Simulation summary

- NbNiAs (space group P-62m): DFT-PBEsol intrinsic resistivity at 300 K 54.4 μΩ-cm
- HgBe<sub>3</sub>Te<sub>4</sub> (space group Amm2): DFT-PBEsol lowest q = 0 optical phonon frequency ν<sub>opt</sub> (minus sign if imaginary) 27.02 cm^-1
- HfTi<sub>2</sub>GeO<sub>8</sub> (space group C2/m): DFT-PBEsol Debye temperature Θ<sub>D</sub> from the average sound velocity 646.1 K
- HgGa4P4S (space group R3m): DFT (LDA) calculated energy band gap 1.02 eV